First-principles data

Hf9Re4Si (space group P63/mmc)
functional: r²SCAN
computed band gap: 0.00 eV

TmPdH3 (space group Pm-3m)
functional: r²SCAN
remark: 4f levels left out
computed band gap: 0.00 eV

TlPF6 (space group R-3m)
functional: DD-r²SCANH with spin-orbit coupling
computed band gap: 9.41 eV

KReO2F4 (space group P-421m)
functional: HSE
computed band gap: 5.09 eV